HfO<sub>2</sub> (polar orthorhombic, No. 29) doped with La and Mo on 6.25% and 3.12% of the cation sites respectively, zero stress, one Hf<sub>29</sub>La<sub>2</sub>MoO<sub>64</sub> SQS supercell, coherent switching path through the t-phase
functional: r2SCAN
remark: not checked against measurements
polarization switching barrier: 47.7 meV per formula unit
energy offset of the reversed-polarization state from the starting state, without dopant migration: -11.6 meV per formula unit
c-axis spontaneous polarization, half the polarization change on switching: 48.7 μC/cm2

wurtzite Ga<sub>0.75</sub>Sc<sub>0.25</sub>N containing 8.33 at.% lanthanum relative to total cations, zero stress, single Ga<sub>32</sub>Sc<sub>12</sub>La<sub>4</sub>N<sub>48</sub> SQS, homogeneous polarization switching via the nonpolar h-BN-like phase
functional: HSE06 on r²SCAN+rVV10 geometries
remark: not checked against measurements
polarization switching barrier: 261.1 meV per formula unit

ZrO<sub>2</sub> (polar orthorhombic Pca2₁) doped with Sr on 3.12% of the cation sublattice and charge-balanced by vacancies on 1.56% of O sites, -3% biaxially strained (001) film, disorder represented by a single Zr<sub>31</sub>SrO<sub>63</sub> SQS, concerted polarization flip, polar and spacer layers exchanging roles
functional: PBEsol
remark: not checked against measurements
polarization switching barrier: 51.0 meV per formula unit
energy offset of the reversed-polarization state from the starting state, without dopant migration: 29.1 meV per formula unit
c-axis spontaneous polarization, half the polarization change on switching: 58.4 μC/cm2

wurtzite ZnO containing 50 at.% magnesium relative to total cations, (0001) thin film, +3% epitaxial strain, one Zn<sub>24</sub>Mg<sub>24</sub>O<sub>48</sub> SQS supercell, lowest unconstrained path found for ferroelectric switching of 48 f.u.
functional: PBEsol
remark: not checked against measurements; its saddle is one of uniform reversal
polarization switching barrier: 33.3 meV per formula unit